A vanadium atom occupying a Si lattice site in Ti3SiC2 (titanium silicocarbide) (space group P63/mmc) was studied in optB86b-vdW on r2SCAN geometries, where its magnetic moment of V equals 0 μB.
Within r2SCAN+rVV10, polar orthorhombic (Pca21) HfO2 with Al on 6.25% of the cation sites, Gd on 6.25% of the cation sites and compensating vacancies on 3.12% of the O sites (stress-free, one quasi-random Hf28Al2Gd2O62 cell, uniform polarization reversal with the polar and spacer layers swapping roles) (remark: the polar phase is strongly distorted) is found to have a mean travel of the anions relative to the cations of 0.360 Å and an effective charge of an anion over its travel of -1.97 e.
Within DFT-HSE06, one F atom replacing one O atom in amorphous Ga-Zn oxide (Ga:Zn atomic ratio 1:1) (O site originally coordinated by three Ga at 1.85, 1.86 and 1.87 Å, Fermi level at the CBM, relative to ½F2 and ½O2) (remark: a learned potential made the glass; not checked against measurements; one site in one model; the ion has left its site, so it's more like an interstitial near a neutral vacancy; includes a lasting rearrangement of the glass) is found to have a formation energy (charge -1) of 0.53 eV.
An O atom (bonded to 2 In, 1 Ga and 1 Zn at 1.99 to 2.24 Å) in amorphous 3:2:1 indium-gallium-zinc oxide (sample 4, generated by quenching, no defect introduced) was studied in r2SCAN with semicore states (remark: such values missed their lab check; a learned potential made the glass), where its quadrupole coupling C_Q of ¹⁷O equals 2.24 MHz.